DFT results

Q: What does LDA give for the (100) surface of TiAsTe (Immm) (7.1 Å film)?
A: The work function Φ is 4.79 eV.

Task: estimate the PBEsol+D3 result for CsKS3 (#36).
Answer: calculated energy band gap 1.28 eV

Q: What does PBEsol give for In2GaAsSb2 (11-20) (#156) (t_film = 4.4 Å)?
A: The calculated energy band gap is 1.14 eV.

Task: estimate the RPBE result for SnSi2Ge3 (100) (#119) (H-capped slab of thickness 6.1 Å) (remark: doubtful: it includes the strain energy of another functional's geometry).
Answer: γ (relative to bulk and molecular H2) 0.147 J m-2